Simulation summary

DD-r2SCAN run on α-Al₂O₃ in R-3c, substitutional arsenic on the oxygen site, total spin moment of 1 μB in the +2 charge state and 0 μB in the +1 charge state (remark: one charge is never the lowest (negative U); such values missed their lab check) finished: energy released on relaxing charge state +2 from the equilibrium geometry of charge state +1 to its own = 1.44 eV, dimensionless Huang–Rhys coupling constant S for the defect relaxing in charge state +2 from its charge +1 geometry = 29, effective phonon energy at charge +2, +2/+1 configuration coordinate = 42 meV, energy released on relaxing charge state +1 from the equilibrium geometry of charge state +2 to its own = 1.55 eV, dimensionless Huang–Rhys coupling constant S for the defect relaxing in charge state +1 from its charge +2 geometry = 32, effective phonon energy at charge +1, +2/+1 configuration coordinate = 41 meV
r²SCAN run on wurtzite GaN, substitutional aluminum on the gallium site paired with the gallium vacancy, total spin moment of 1 μB in the -2 charge state and 0 μB in the -3 charge state (remark: such values missed their lab check) finished: energy released on relaxing charge state -2 from the equilibrium geometry of charge state -3 to its own = 0.32 eV, dimensionless Huang–Rhys coupling constant S for the defect relaxing in charge state -2 from its charge -3 geometry = 6.9, effective phonon energy at charge -2, -2/-3 configuration coordinate = 34 meV, energy released on relaxing charge state -3 from the equilibrium geometry of charge state -2 to its own = 0.51 eV, dimensionless Huang–Rhys coupling constant S for the defect relaxing in charge state -3 from its charge -2 geometry = 10, effective phonon energy at charge -3, -2/-3 configuration coordinate = 41 meV
r²SCAN run on monoclinic ZrO₂, nitrogen in an interstitial position, N↑ − N↓ equivalent to 0 μB at q = +1 and 1 μB at q = 0, higher-lying local minimum at q = +1 (remark: a lower electronic state was found; one charge is never the lowest (negative U); such values missed their lab check) finished: energy released on relaxing charge state +1 from the equilibrium geometry of charge state 0 to its own = 1.65 eV
HISS run on diamond cubic Si, indium substitutional paired with a zinc substitutional, total spin moment of 1 μB in the 0 charge state and 0 μB in the -1 charge state (remark: such values missed their lab check) finished: energy released on relaxing charge state 0 from the equilibrium geometry of charge state -1 to its own = 0.08 eV, dimensionless Huang–Rhys coupling constant S for the defect relaxing in charge state 0 from its charge -1 geometry = 3.2, effective phonon energy at charge 0, 0/-1 configuration coordinate = 24 meV, energy released on relaxing charge state -1 from the equilibrium geometry of charge state 0 to its own = 0.13 eV, dimensionless Huang–Rhys coupling constant S for the defect relaxing in charge state -1 from its charge 0 geometry = 4.5, effective phonon energy at charge -1, 0/-1 configuration coordinate = 30 meV
HSE run on monoclinic HfO2 in P21/c, C on O's site next to La on Hf's site, on the O site with 4 Hf neighbours at a mean 2.20 Å, net spin 0 μB at charge -1 and 1 μB at charge -2, in a metastable form at charge -2 (remark: a lower electronic state was found; such values missed their lab check) finished: energy released on relaxing charge state -1 from the equilibrium geometry of charge state -2 to its own = 2.05 eV, dimensionless Huang–Rhys coupling constant S for the defect relaxing in charge state -1 from its charge -2 geometry = 51, effective phonon energy at charge -1, -1/-2 configuration coordinate = 37 meV, effective phonon energy at charge -2, -1/-2 configuration coordinate = 27 meV
HISS run on 4H-SiC, substitutional iron on the silicon site, hexagonal Si site, spin moment 5 μB in charge state -1 and 4 μB in charge state -2 (remark: such values missed their lab check) finished: energy released on relaxing charge state -1 from the equilibrium geometry of charge state -2 to its own = 0.31 eV, dimensionless Huang–Rhys coupling constant S for the defect relaxing in charge state -1 from its charge -2 geometry = 3.3, effective phonon energy at charge -1, -1/-2 configuration coordinate = 88 meV, energy released on relaxing charge state -2 from the equilibrium geometry of charge state -1 to its own = 0.31 eV, dimensionless Huang–Rhys coupling constant S for the defect relaxing in charge state -2 from its charge -1 geometry = 3.3, effective phonon energy at charge -2, -1/-2 configuration coordinate = 86 meV
HSE run on monoclinic Ga₂O₃, substitutional niobium on the gallium site, Ga site, CN = 6 (O), d_avg = 2.00 Å, M = 0 μB (q = +2), 1 μB (q = +1) (remark: such values missed their lab check) finished: energy released on relaxing charge state +2 from the equilibrium geometry of charge state +1 to its own = 1.06 eV, dimensionless Huang–Rhys coupling constant S for the defect relaxing in charge state +2 from its charge +1 geometry = 21, effective phonon energy at charge +2, +2/+1 configuration coordinate = 44 meV, energy released on relaxing charge state +1 from the equilibrium geometry of charge state +2 to its own = 1.08 eV, dimensionless Huang–Rhys coupling constant S for the defect relaxing in charge state +1 from its charge +2 geometry = 22, effective phonon energy at charge +1, +2/+1 configuration coordinate = 43 meV
HISS run on HfZrO₄ in Pc, substitutional magnesium on the hafnium site paired with hydrogen in an interstitial position, N↑ − N↓ equivalent to 1 μB at q = +2 and 0 μB at q = +1, higher-lying local minimum at q = +1 (remark: such values missed their lab check) finished: energy released on relaxing charge state +2 from the equilibrium geometry of charge state +1 to its own = 1.47 eV, dimensionless Huang–Rhys coupling constant S for the defect relaxing in charge state +2 from its charge +1 geometry = 40, effective phonon energy at charge +2, +2/+1 configuration coordinate = 33 meV, energy released on relaxing charge state +1 from the equilibrium geometry of charge state +2 to its own = 1.50 eV, dimensionless Huang–Rhys coupling constant S for the defect relaxing in charge state +1 from its charge +2 geometry = 39, effective phonon energy at charge +1, +2/+1 configuration coordinate = 34 meV
DD-r2SCAN run on zincblende SiGe, substitutional gold on the silicon site, ordered compound, not a random alloy, M_tot(q = -1) = 0 μB, M_tot(q = -2) = 1 μB (remark: the spin is unsure; the same atoms are lower as another defect; such values missed their lab check) finished: energy released on relaxing charge state -1 from the equilibrium geometry of charge state -2 to its own = 0.09 eV, dimensionless Huang–Rhys coupling constant S for the defect relaxing in charge state -1 from its charge -2 geometry = 6.4, effective phonon energy at charge -1, -1/-2 configuration coordinate = 15 meV, energy released on relaxing charge state -2 from the equilibrium geometry of charge state -1 to its own = 0.09 eV, dimensionless Huang–Rhys coupling constant S for the defect relaxing in charge state -2 from its charge -1 geometry = 6.5, effective phonon energy at charge -2, -1/-2 configuration coordinate = 15 meV
r²SCAN run on InGaZnO₄ in P2/m, substitutional aluminum on the gallium site paired with the gallium vacancy, cation-ordered structure, total magnetic moment 1 μB for q = -2 and 0 μB for q = -3, metastable configuration at q = -3 (remark: such values missed their lab check) finished: energy released on relaxing charge state -2 from the equilibrium geometry of charge state -3 to its own = 0.37 eV, dimensionless Huang–Rhys coupling constant S for the defect relaxing in charge state -2 from its charge -3 geometry = 11, effective phonon energy at charge -2, -2/-3 configuration coordinate = 15 meV, energy released on relaxing charge state -3 from the equilibrium geometry of charge state -2 to its own = 0.88 eV, dimensionless Huang–Rhys coupling constant S for the defect relaxing in charge state -3 from its charge -2 geometry = 33, effective phonon energy at charge -3, -2/-3 configuration coordinate = 21 meV